Calculated properties

Formula  Symmetry  System  Functional  Remark  E$_{form}$ [eV atom⁻¹]  expt.
Co$_{3}$NiSi$_{8}$  No. 47  -  r2SCAN  doubtful: it includes the strain energy of another functional's geometry  -0.43  -
Ca$_{3}$ZrOsO$_{7}$  No. 107  -  r2SCAN+rVV10  doubtful: it includes the strain energy of another functional's geometry  -2.74  -
SnTiSe4  I-4  -  PBE  -  -0.58  -
BiSbSeTe2  C2/m  C2/m order with 67% unlike pairs  r2SCAN+rVV10  doubtful: it includes the strain energy of another functional's geometry  -0.26  -
CaPb2Sn3O9  P4mm  -  MACE-MPA-0+D3(BJ) (machine-learned potential)  -  -1.88  -
IrNiSi$_{2}$  No. 26  -  r2SCAN  doubtful: it includes the strain energy of another functional's geometry  -0.61  -
Bi$_{3}$AlO$_{6}$  No. 44  -  PBEsol  -  -1.60  -
LaLuTa2O8  C2  -  r2SCAN  doubtful: it includes the strain energy of another functional's geometry  -3.56  -
ordered MgS0.25Se0.25Te0.5  P3m1  -  PET-OMat-S (machine-learned potential)  -  -1.07  -
RbKMg2F6  P4/mmm  -  PET-MAD-S 1.6 (machine-learned potential)  -  -3.59  -
IrCu  No. 12  -  r2SCAN+D3(BJ)  -  0.47  -
WPtSe4  P2/m  -  rev-vdW-DF2  doubtful: it includes the strain energy of another functional's geometry  -0.18  -
HfNiGe$_{2}$Si$_{2}$  No. 5  -  r2SCAN  doubtful: it includes the strain energy of another functional's geometry  0.03  -
CaPbPt$_{3}$O$_{8}$  No. 160  -  PBE  -  -1.04  -
ZrO$_{2}$  No. 12  -  SevenNet-l3i5 (machine-learned potential)  -  -3.29  ZrO2 (phase not stated): formation enthalpy -258.2 kcal/mol (298 K)
SnSi11  C2  -  PET-OMat-S (machine-learned potential)  -  0.04  -
Na$_{3}$HfF$_{8}$  No. 63  -  PBE  -  -2.94  -
Ti$_{3}$Hf$_{2}$Zr$_{3}$Si$_{8}$  No. 25  -  PET-OMat-S (machine-learned potential)  -  -0.51  -
Hf$_{2}$ZrTiO$_{8}$  No. 121  -  r2SCAN  -  -3.72  -
WPtS$_{2}$Se$_{2}$  No. 12  -  rVV10  -  -0.28  -
Sn4BNS2  P-3m1  -  PET-OMat-S (machine-learned potential)  -  0.23  -
δ-Ni$_{2}$Al$_{3}$  -  -  PBEsol  -  -0.63  formation enthalpy -67.5 kcal/mol (298 K)
Ge$_{2}$BiSb$_{3}$Se$_{8}$  No. 21  -  PET-MAD-S 1.6 (machine-learned potential)  -  -0.15  -
ordered Ta$_{0.5}$Nb$_{0.5}$Al$_{3}$  No. 123  -  RPBE  doubtful: it includes the strain energy of another functional's geometry  -0.20  -